First-principles data

1. bare Mo(110) vs. methylated a-SiO₂ as a SiOCH model (2.8 nm⁻² Si-CH₃, 1.4 nm⁻² OH), initial uptake of bis(cyclopentadienyl)dihydridomolybdenum with no inhibitor, partial pressure of the precursor: 10 Pa: transition-state theory on optB88-vdW//r²SCAN+rVV10 (no better than guessing on published processes) (remark: r2SCAN+rVV10 missed its lab check on sticking probabilities; first steps on ideal surfaces, not a film's selectivity; one patch of a glass that a learned potential made; the slab may have a lower form; this approach missed its lab check on selectivity; uptake on Mo(110) may be too high) log10 of the ratio of the uptake rate on Mo(110) to that on SiOCH at 150 °C 13.8, log10 of the ratio of the uptake rate on Mo(110) to that on SiOCH at 250 °C 12.1, log10 of the ratio of the uptake rate on Mo(110) to that on SiOCH at 350 °C 10.9